Within PBEsol0, Sn2S3Se [P-1] is found to have a theoretical lowest direct band-gap energy E_dir of 2.300 eV.

Cr2C (dichromium carbide) [Fddd] (-3% biaxial strain parallel to (001)) was studied in PBEsol, where its density of electronic states g(E) within roughly 0.4 eV on either side of the Fermi level equals 0.734 states/eV per atom, its E_strained − E_unstrained equals 36.30 meV atom⁻¹ and its average in-plane stress (σ_xx + σ_yy)/2 (tensile > 0) equals -22.79 GPa.

Within SevenNet-l3i5 (machine-learned potential), InAl4P4N [Imm2] is found to have a Voigt–Reuss–Hill shear modulus of 39.79 GPa, a polycrystalline Young's modulus (Hill) of 104.1 GPa, a Voigt-Reuss-Hill Poisson ratio ν_VRH of 0.308, an empirical Vickers hardness estimate of 6.009 GPa, a speed of sound (longitudinal, polycrystalline) of 6.813 km/s and a transverse acoustic velocity v_T in polycrystalline form of 3.590 km/s.

Within SevenNet-l3i5 (machine-learned potential), the zirconium oxide Zr2O [P-3m1] (remark: doubtful: it relaxed to a cell whose proportions differ from the given one's by over 8%) is found to have a volume per atom of 15.8 Å^3/atom.

Within r2SCAN, Co3In2 [P4/mmm] is found to have a ΔE_f of 0.15 eV per atom.

Within r2SCAN, the chromium ruthenium phosphide CrRuP [Pnma] (+2.4% biaxial strain parallel to (001)) is found to have a longest Cr bond length in the first coordination shell of 3.338 Å and a relative change in the (001) interplanar spacing of -1.418 %.

Within LDA, In5SbS4Te5 [P3m1] is found to have a density of electronic states g(E) within roughly 0.4 eV on either side of the Fermi level of 0.253 states/eV per atom.

Sr4GeSeI2 [P2/m] was studied in HSE06, where its optical absorption threshold at 10 per micron equals 1.821 eV, its reflectance at 589 nm equals 23.58 %, its index of refraction n for 589 nm light equals 2.669, its imaginary refractive index (589 nm) equals 0.712, its index of refraction n for 193 nm light equals 2.040 and its imaginary refractive index (193 nm) equals 1.043.